First-principles data

| formula | space group | system | theory | remark | result | experiment |
|---|---|---|---|---|---|---|
| NbMoGe4 | P4/mmm | - | PBE | - | density of states N(E) averaged over approximately EF ± 0.2 eV 0.341 states/eV per atom | - |
| B2 IrAl | #221 | - | PBEsol | doubtful | density of states N(E) averaged over approximately EF ± 0.2 eV 0.234 states/eV per atom; ⟨vF⟩ 3.929 10⁵ m/s | - |
| rock-salt titanium(III) nitride | - | +1.2% uniaxial strain along [001] | PBE | - | density of states N(E) averaged over approximately EF ± 0.2 eV 0.432 states/eV per atom; ⟨vF⟩ 6.915 10⁵ m/s; direction-averaged ωp 7.615 eV; unscreened plasma energy in the basal plane 7.652 eV; Drude plasma frequency for light polarized along c 7.540 eV; direction-averaged resistivity scaling figure of merit (ρ0λ) 6.053 10⁻¹⁶ Ω m² | unstrained TiN (Fm-3m): plasma energy = 7 eV |
| SrAlSi | #187 | - | PBE | - | density of states N(E) averaged over approximately EF ± 0.2 eV 0.409 states/eV per atom; ⟨vF⟩ 5.780 10⁵ m/s; direction-averaged ωp 4.027 eV; unscreened plasma energy in the basal plane 4.359 eV; Drude plasma frequency for light polarized along c 3.264 eV; direction-averaged resistivity scaling figure of merit (ρ0λ) 18.80 10⁻¹⁶ Ω m² | - |
| tetragonal lanthanum carbide | - | - | r²SCAN | - | density of states N(E) averaged over approximately EF ± 0.2 eV 0.284 states/eV per atom; ⟨vF⟩ 8.632 10⁵ m/s | - |
| AlB2-type scandium diboride | #191 | -0.8% biaxial strain in the (10-10) plane | PBEsol | - | density of states N(E) averaged over approximately EF ± 0.2 eV 0.302 states/eV per atom; ⟨vF⟩ 6.107 10⁵ m/s; direction-averaged ωp 5.706 eV; direction-averaged resistivity scaling figure of merit (ρ0λ) 9.614 10⁻¹⁶ Ω m²; E_strained − E_unstrained 2.021 meV per atom; mean biaxial stress (tension positive) -4.221 GPa | - |
| B2 CuZn | - | -1% biaxial strain in the (111) plane | PBE | - | density of states N(E) averaged over approximately EF ± 0.2 eV 0.241 states/eV per atom; ⟨vF⟩ 12.97 10⁵ m/s | - |
| elemental tantalum | #229 | - | PBEsol | - | density of states N(E) averaged over approximately EF ± 0.2 eV 1.304 states/eV per atom; ⟨vF⟩ 6.130 10⁵ m/s; direction-averaged ωp 9.079 eV; direction-averaged resistivity scaling figure of merit (ρ0λ) 4.135 10⁻¹⁶ Ω m² | plasma energy = 6.2 eV |
| TaHf2N3 | #187 | - | PBEsol | - | density of states N(E) averaged over approximately EF ± 0.2 eV 0.572 states/eV per atom; direction-averaged ωp 4.307 eV; unscreened plasma energy in the basal plane 4.685 eV; Drude plasma frequency for light polarized along c 3.428 eV; direction-averaged resistivity scaling figure of merit (ρ0λ) 10.35 10⁻¹⁶ Ω m²; product of resistivity and electron mean free path in the ab plane 8.284 10⁻¹⁶ Ω m² | - |
| VW3N4 | P-6m2 | - | PBEsol | - | density of states N(E) averaged over approximately EF ± 0.2 eV 0.423 states/eV per atom; G_Hill 210.6 GPa; Young's modulus (Voigt–Reuss–Hill average) 535.5 GPa; elastic constant C11 691.3 GPa; elastic constant C12 197.4 GPa; elastic constant C13 238.6 GPa | - |
| TaIrCo2 | #123 | - | optB88-vdW | - | density of states N(E) averaged over approximately EF ± 0.2 eV 0.814 states/eV per atom; ⟨vF⟩ 3.092 10⁵ m/s | - |
| Zr2Ir | #140 | - | r²SCAN | - | density of states N(E) averaged over approximately EF ± 0.2 eV 0.972 states/eV per atom; direction-averaged ωp 3.356 eV; unscreened plasma energy in the basal plane 3.367 eV; Drude plasma frequency for light polarized along c 3.335 eV; direction-averaged resistivity scaling figure of merit (ρ0λ) 15.04 10⁻¹⁶ Ω m²; product of resistivity and electron mean free path in the ab plane 15.49 10⁻¹⁶ Ω m² | - |
| Al2PAs | R-3m | - | r²SCAN | - | density of states N(E) averaged over approximately EF ± 0.2 eV 0.287 states/eV per atom; ⟨vF⟩ 6.886 10⁵ m/s; G_Hill 53.58 GPa; Young's modulus (Voigt–Reuss–Hill average) 136.1 GPa; elastic constant C11 170.7 GPa; elastic constant C12 63.81 GPa | - |
| infinite-layer CaCuO2 | - | - | r²SCAN | - | density of states N(E) averaged over approximately EF ± 0.2 eV 0.171 states/eV per atom; ⟨vF⟩ 6.844 10⁵ m/s; direction-averaged ωp 4.356 eV; unscreened plasma energy in the basal plane 5.319 eV; Drude plasma frequency for light polarized along c 0.581 eV; direction-averaged resistivity scaling figure of merit (ρ0λ) 18.50 10⁻¹⁶ Ω m² | - |
| BaAg2As2 | #139 | - | PBEsol | - | density of states N(E) averaged over approximately EF ± 0.2 eV 0.396 states/eV per atom; direction-averaged ωp 3.058 eV; unscreened plasma energy in the basal plane 2.813 eV; Drude plasma frequency for light polarized along c 3.497 eV; direction-averaged resistivity scaling figure of merit (ρ0λ) 25.14 10⁻¹⁶ Ω m²; product of resistivity and electron mean free path in the ab plane 33.10 10⁻¹⁶ Ω m² | - |
| NbW2 | #139 | - | PBE+SOC | - | density of states N(E) averaged over approximately EF ± 0.2 eV 0.399 states/eV per atom; ⟨vF⟩ 7.893 10⁵ m/s | - |
| B2 rhodium aluminide | #221 | at 4.5 GPa | rev-vdW-DF2 | - | density of states N(E) averaged over approximately EF ± 0.2 eV 0.251 states/eV per atom; ⟨vF⟩ 5.649 10⁵ m/s | - |
| δ′-niobium(III) nitride | #194 | at 8 GPa | RPBE | - | density of states N(E) averaged over approximately EF ± 0.2 eV 0.209 states/eV per atom; ⟨vF⟩ 4.384 10⁵ m/s | - |
| Pt2Al3 | #164 | - | LAK | - | density of states N(E) averaged over approximately EF ± 0.2 eV 0.163 states/eV per atom | - |
| nickeline (nickel monoarsenide) | - | +2% biaxial strain in the (0001) plane, other dimensions held | r²SCAN | - | density of states N(E) averaged over approximately EF ± 0.2 eV 0.557 states/eV per atom; E_strained − E_unstrained 11.80 meV per atom; mean biaxial stress (tension positive) 6.264 GPa | - |
| α-zirconium | - | +2.4% uniaxial strain along [11-20], other dimensions held | PBE | - | density of states N(E) averaged over approximately EF ± 0.2 eV 1.022 states/eV per atom | - |
| AuCu3-type ScIn3 | Pm-3m | on the lattice of YIn3 | vdW-DF-C09 | - | density of states N(E) averaged over approximately EF ± 0.2 eV 0.490 states/eV per atom; ⟨vF⟩ 6.458 10⁵ m/s | - |
| L12 Pt3In | #221 | -0.5% biaxial strain in the (001) plane | PBEsol | - | density of states N(E) averaged over approximately EF ± 0.2 eV 0.736 states/eV per atom; ⟨vF⟩ 3.980 10⁵ m/s; direction-averaged ωp 4.967 eV; unscreened plasma energy in the basal plane 5.025 eV; Drude plasma frequency for light polarized along c 4.849 eV; direction-averaged resistivity scaling figure of merit (ρ0λ) 9.437 10⁻¹⁶ Ω m² | - |
| delta-AuSn | #194 | +2% biaxial strain in the (11-20) plane | r²SCAN | - | density of states N(E) averaged over approximately EF ± 0.2 eV 0.318 states/eV per atom; ⟨vF⟩ 11.70 10⁵ m/s; E_strained − E_unstrained 4.547 meV per atom; mean biaxial stress (tension positive) 1.663 GPa | - |